DFT results

We ran r2SCAN meta-GGA on HfFe2Sn3 [Cmmm] and found that its volume is 19.5 Å³ per atom.

When Ti3Ru2Mg3 [P-62m] is calculated with optPBE-vdW, the density of states within about 0.2 eV of the Fermi level is 0.909 states/eV per atom.

We ran r2SCAN meta-GGA on MgScIr4 [F-43m, cubic] (remark: without LO-TO splitting) and found that its highest zone-center phonon frequency is 271 cm⁻¹.

When ordered InSe1.25S0.75 [Cm, monoclinic] (ordering with Cm symmetry, 52% of pairs unlike) is calculated with HSE06+D3, the density is 5.236 g/cm³, the mean distance to the nearest neighbour is 2.464 Å, the lattice constant a is 22.39 Å, the lattice constant b is 3.839 Å, the lattice constant c is 7.162 Å and the β of the conventional cell is 101.8 °.

We ran MACE-MPA-0 (machine-learned potential) on Cu8Ga [I4/mmm, tetragonal] and found that its elastic constant C44 is 73.73 GPa, its Poisson's ratio (Hill average) is 0.346, its longitudinal speed of sound in a polycrystal is 4.587 km/s, its transverse speed of sound in a polycrystal is 2.223 km/s and its elastic Debye temperature is 322.2 K.

When Sc3CoZn2 [P4/mmm, tetragonal] is calculated with DFT (PBEsol), the volume is 16.8 Å³ per atom.

We ran HISS on ordered Sr2Au3Al0.5Ga0.5 [Fmm2, orthorhombic] and found that its theoretical band gap is 0.00 eV.

When SrScAg2Ga2 [P-3m1, trigonal] is calculated with rev-vdW-DF2, the theoretical band gap is 0.00 eV.

We ran SCAN+rVV10 on Mn3Se4 [P63/m, hexagonal] and found that its net magnetic moment is 1.52 μB per atom.

When PbMnZnF6 [P312, trigonal] is calculated with B3LYP, the theoretical band gap is 4.61 eV.

We ran PET-OMAD-S (machine-learned potential) on Sn4Si7C [Pm] (-1% biaxial strain in the (010) plane) and found that its energy relative to the unstrained cell is 1.841 meV/atom and its mean in-plane stress, positive in tension is -1.350 GPa.

We ran PET-OMAD-S (machine-learned potential) on NbW2Ge2Si4 [Fmm2, orthorhombic] and found that its bulk modulus is 187 GPa.

We ran DFT (PBEsol) on Na2MgZrSeS3 [P1, triclinic] and found that its theoretical band gap is 0.80 eV.

When Cd5Cu [P4/mmm, tetragonal] is calculated with PBEsol+SOC, the theoretical band gap is 0.00 eV.

When ordered W0.75Mo0.25Ge0.5Si1.5 [Pm, monoclinic] (+3% [010] uniaxial strain) is calculated with r2SCAN meta-GGA, the volume is 14.1 Å³ per atom.

When Ag2HfSO6 [Fm-3m, cubic] is calculated with DFT (PBEsol), the mean electron effective mass is 0.32 electron masses.